Simulation summary

Calculations on RbTlSiSe3 (space group P1, triclinic) with MACE-MPA-0 (machine-learned potential) yield an atomic volume of 34.2 Å³ per atom.